Calculated properties

The (101) face of In₃SbS₆ (space group P2₁/m) was studied in r2SCAN+rVV10, where its surface formation energy equals 0.32 J m-2.
Within r²SCAN, the (321) surface of Th2Pd (space group I4/mcm) is found to have a surface formation energy of 1.33 J m-2.
Li3Cu4Al2 (space group P-3m1) was studied in r²SCAN, where its RMS Fermi velocity vF,rms equals 9.97 10⁵ m/s, its a-axis plasma energy ħω_p equals 8.01 eV, its b-axis plasma frequency equals 8.01 eV and its plasma frequency along the c axis equals 6.45 eV.
The (100) surface of Ga2GeO5 (space group P-1) was studied in r²SCAN, where its surface formation energy equals 0.93 J m-2.